F diffusion along the Σ13 (510)[001] symmetric tilt grain boundary in bcc W was studied in r2SCAN (remark: this method missed its lab check), where its Em of interstitial F along [001] equals 0.72 eV and its Em of interstitial F along [1-50] equals 3.71 eV.

Within binary-encounter-Bethe (BEB) theory on G0W0 levels//ωB97X-D3(BJ), gaseous BeF (name: beryllium monofluoride) (remark: not checked against measurements) is found to have an electron-impact total ionization cross section (TICS) at 70 eV of 3.06 Å², an electron-impact total ionization cross section (TICS) at 100 eV of 3.03 Å², an electron-impact total ionization cross section (TICS) at 200 eV of 2.53 Å², an electron-impact total ionization cross section (TICS) at 500 eV of 1.58 Å² and an electron-impact total ionization cross section (TICS) at 1000 eV of 0.988 Å².

Within LC-ωPBE-D3(BJ)/SMD//B3LYP-D4, the aqueous cleavage of the Si-O bond of SiF3-OSn(OH)3 (a cluster model of a silicate of Sn) by water (3 further explicit waters, in pure water, associative path) (remark: this method missed its lab check; includes the metal's uptake of water; the metal may hold too few waters; forms with a further bridge, which can be much lower, were left out) is found to have a Gibbs free energy of the product complex relative to the separated reactants at 25 °C of -33.7 kJ mol⁻¹.

The N–vacancy complex (N_O–V_Mg) in periclase (magnesium oxide) (charge 0, spin 1/2, about Cs symmetry, nucleus: Mg with 5 O at 2.01 to 2.09 Å, 2.82 Å from the atom with the most spin) was studied in PBEsol on HSE06 geometries (remark: this charge is never the stable one), where its ²⁵Mg nuclear quadrupole coupling constant equals 8.88 MHz and its N↑ − N↓ in the atom's Voronoi cell equals 0.009 electrons.

the aqueous speciation reaction [Sn(H3SiO4)(OH)3(H2O)2] + H4SiO4 = [Sn(H3SiO4)2(OH)2(H2O)2] + H2O (ligand, in any protonation state: silicate) was studied in PBE0-D3(BJ)/SMD//B3LYP-D4 with 12 explicit outer waters (remark: not checked against measurements, and ωB97M-V/SMD's mean absolute error on binding constants is 2.5 log units), where its decadic logarithm of Keq at 25 °C equals 2.4.

The In–F complex (In_Ga–F_i) in wurtzite gallium nitride [P63mc, #186] (charge 0, spin 1/2, about C1 symmetry, nucleus: N with 4 Ga at 1.93 to 1.95 Å, 2.77 Å from the atom with the most spin) was studied in HSE06 (remark: this charge is never the stable one), where its isotropic ¹⁴N hfcc equals 8.85 MHz, its ¹⁴N anisotropic hyperfine constant b (A∥ = a + 2b) equals 2.59 MHz, its ¹⁴N NQCC equals -0.37 MHz, its η equals 0.22, its N↑ − N↓ in the atom's Voronoi cell equals 0.046 electrons and its s-projected spin magnetization within the atom's PAW sphere equals 0.004 electrons.

Cu on Ge's site in rutile GeO2 [P42/mnm] (net spin 4 μB at charge +1 and 3 μB at charge 0) was studied in DD-r2SCAN (remark: such values missed their lab check), where its vertical emission energy for radiative electron capture at charge state +1 equals 3.02 eV and its vertical photoionisation energy for hole release from charge state +1 equals 1.98 eV.

A C atom (in C5H14NSi; bonded to 3 H and Si; one of 3 alike) of reacted SiMe3(NMe2) (split into C5H14NSi (on Ti) and H (on Ti)) on bare Ti(0001) slab (surface coverage 0.84 nm⁻²) was studied in r2SCAN on r2SCAN+rVV10 geometries (remark: other products may be lower), where its Bader effective charge of carbon in the ground state equals -0.71 e and its spread of initial-state C 1s binding-energy shifts over like sites (maximum minus minimum) equals 0.16 eV.

the transition state in the aqueous cleavage of the Si-H bond of SiH(GeH3)2-H (a cluster model of SiGe) by acid hydrolysis with H3O⁺ (3 further explicit waters, etchant at 1 mol/L, direct path with no adduct; at this point: Si-O forms, Si-H breaks and 3 H transfers) was studied in ωB97M-V/SMD//B3LYP-D4, where its Wiberg bond index (WBI) for the Si-H bond to the departing group equals 0.39, its IAO atomic charge at the Si centre equals 0.51 e, its intrinsic atomic orbital (IAO) charge of the departing hydrogen equals -0.19 e and its Wiberg bond order (WBO) of the forming silicon–oxygen bond equals 0.33.

Within r2SCAN, an O atom (bonded to 2 Ga and 1 Zn; 3.65 Å from the defect) at an O vacancy holding two H (charge 0; as two H on metals; the missing O was bonded to 1 In, 1 Ga and 1 Zn; nearest metals Zn at 2.1 Å, Ga at 2.2 Å, In at 2.6 Å, Ga at 2.8 Å and Zn at 3.1 Å) in amorphous 1:4:1 indium-gallium-zinc oxide (remark: not checked against measurements; a learned potential made the glass; with the core hole its sign may differ) is found to have a ΔEB(O 1s, initial state) with respect to the pristine-film O average of 0.46 eV and an initial-state ΔBE(O 1s) vs. the same atom without the defect of 0.04 eV.

Within PBEsol (partly with r2SCAN force constants) + T-matrix and Boltzmann transport, interstitial As in zinc-blende BP [F-43m] (charge +1, no free-carrier scattering, 1e20 defects/cm³) (remark: the same calculation in r2SCAN missed its lab check on dopants that give free carriers; from a small supercell, whose images affect the defect strongly) is found to have a lattice thermal conductivity at 300 K with a boundary scattering length of 20 nm of 24.1 W/(m·K), a lattice thermal conductivity at 300 K with a boundary scattering length of 100 nm of 47.4 W/(m·K) and a lattice thermal conductivity at 300 K with a boundary scattering length of 1000 nm of 69.8 W/(m·K).

a single W adatom at a close-packed step on vicinal Ta(110) was studied in r2SCAN+rVV10 (remark: this method missed its lab check on metal adatoms; the slab's magnetism may be an artefact), where its step-foot adsorption energy, E_ads = E(slab+atom) − E(slab) − E(atom) equals -7.547 eV.

Brittle cleavage parallel to the (101) crystallographic plane of zirconia [P42/nmc, #137] (tetragonal structure, split between layers separated by 1.17 Å, exposing O on each face) was studied in r2SCAN (remark: not checked against measurements), where its relaxed W_sep (1×1 cell, total for the two surfaces) equals 2.53 J m⁻², its rigid W_sep (both faces together, unrelaxed) equals 2.77 J m⁻², its theoretical cohesive strength for rigid-block separation equals 24.7 GPa, its opening displacement at peak traction equals 0.39 Å and its ideal work of separation per severed bond (no relaxation) equals 0.99 eV.

Within ωB97X-D3(BJ), the reactant complex of the gas-phase ligand exchange PtH2(MeCp)(CH3) + BH3 → PtH3(MeCp) + BH2CH3 (singlet spin state) is found to have an interatomic distance R(Pt-C) for the bond cleaved during the reaction of 2.06 Å, a Mayer bond order for the platinum–carbon bond that undergoes cleavage in the reaction of 0.93, an interatomic distance R(B-H) for the bond cleaved during the reaction of 1.20 Å, a Mayer bond order for the boron–hydrogen bond that undergoes cleavage in the reaction of 0.97, a Pt–H distance (bond formed in the reaction) of 2.86 Å and a Pt–H Mayer BO (bond made in the reaction) of 0.00.

The ligand transfer Cl* + Al(CH3)3 → CH3* + AlCl(CH3)2, which hands CH3 to the added Co atom (originally bonded to 4 Cl) on CoCl2(10-14) with a single CoCl2 unit added (in-plane supercell area: 1.49 nm2) was studied in rev-vdW-DF2//r2SCAN+rVV10 (remark: not checked against measurements), where its E_ads before reaction (negative = bound) equals -1.25 eV and its ΔE (separated reactants → separated products) equals -0.06 eV.

an H interstitial near the interface of pseudomorphic In0.5Ga0.5As with InP(001) (3.4 Å deep on the InP side of interface 1, q = +1 bonds to 1 P, q = -1 bonds to 1 In) was studied in TASK (remark: one site in one model; its depth differs with its charge; the same calculation in HSE06 missed its lab check), where its Fermi level position above the In0.5Ga0.5As VBM where the stable charge state changes between +1 and -1 equals 0.75 eV.